First-principles data

- Ga₈Ir₄FeMn in C2/m: hybrid DFT (HSE06) ΔH_f -0.51 eV atom⁻¹
- PbSn₃La₄O₄ in I4mm: rev-vdW-DF2 ΔH_f -2.33 eV atom⁻¹
- Pb2Ta2O7 in C2/m: hybrid DFT (HSE06) ΔH_f -2.28 eV atom⁻¹
- MoV₃ in Immm: WC (remark: doubtful: it includes the strain energy of another functional's geometry) ΔH_f -0.07 eV atom⁻¹